First-principles data

## Ag₃Li₃Sb₂O₈ [R3, no. 146]
AM05 results
remark: doubtful: the cell and its end members may not have kept one structure
energy of mixing from Ag3SbO4 and Li3SbO4 in the P-43n structure: 22.74 meV/atom